Calculated properties

| formula | space group | case | functional | κ_L along c at 300 K (r2SCAN-BTE) [W m-1 K-1] | observed |
|---|---|---|---|---|---|
| LiBO₂ | #122 | temperature: 300 | r2SCAN meta-GGA | 37.74 | - |
| SnGe2Si | I-42d | temperature: 300 | r2SCAN meta-GGA | 26.45 | - |
| chalcopyrite MgSiAs₂ | - | temperature: 300 | r2SCAN+rVV10 | 19.88 | - |
| beryllium aluminum oxide (BeAl₂O₄) | #227 | temperature: 300, grain: 20 | r2SCAN meta-GGA | 34.95 | BeAl2O4 (olivine, Pnma): thermal conductivity = 0.23 W/(cm K) (single crystal) |
| Zn₃NF₃ | #221 | temperature: 300 | r2SCAN meta-GGA | 5.74 | - |
| Li₂Be₂AsP | #129 | temperature: 300 | r2SCAN meta-GGA | 2.48 | - |
| barium silver phosphide (Ba₈AgP₅) | #82 | temperature: 300 | r2SCAN+rVV10 | 1.15 | - |
| lithium molybdenum oxide (LiMoO₂) | #2 | temperature: 300 | r2SCAN meta-GGA | 3.39 | - |
| Al2TeO6 | P42/mnm | temperature: 300, grain: 20 | r2SCAN meta-GGA | 36.09 | - |
| SnSi | F-43m | temperature: 300 | r2SCAN meta-GGA | 83.07 | - |
| irarsite (IrAsS) | #198 | temperature: 300 | r2SCAN+rVV10 | 39.17 | - |
| Sc2SnS5 | C2/m | temperature: 300 | r2SCAN meta-GGA | 3.74 | - |
| KBaSnNbO6 | F-43m | temperature: 300 | r2SCAN meta-GGA | 9.04 | - |
| magnesium cadmium sulfide (MgCdS₂) | #156 | temperature: 300 | r2SCAN+rVV10 | 3.08 | - |
| zinc tin nitride (ZnSnN₂) | #115 | temperature: 300 | r2SCAN+rVV10 | 57.46 | - |
| La2BiTh2O3NTe | Pmm2 | temperature: 300 | r2SCAN meta-GGA | 1.98 | - |
| W₂SiS₆ | #164 | temperature: 300 | r2SCAN+rVV10 | 1.21 | - |
| ZrSiO4 | I41/amd | temperature: 300, grain: 20 | r2SCAN meta-GGA | 24.15 | thermal conductivity = 4.05 W/(m K) (zircon, single crystal, along c, 311 K, natural mineral, high vacuum apparatus) |
| CuZnAuSiTe₄ | #82 | temperature: 300 | r2SCAN meta-GGA | 1.19 | - |
| YP₃N₆ | #43 | temperature: 300 | r2SCAN meta-GGA | 8.74 | - |
| MgAl₂SiF₁₂ | #148 | temperature: 300 | r2SCAN meta-GGA | 6.57 | - |
| platinum hafnium oxide (Pt₃HfO₈) | #10 | temperature: 300 | r2SCAN meta-GGA | 34.36 | - |
| ZnIn2GeN4 | I-4 | temperature: 300, grain: 20 | r2SCAN+rVV10 | 38.53 | - |
| Al₄SiO₈ | #12 | temperature: 300 | r2SCAN meta-GGA | 22.54 | - |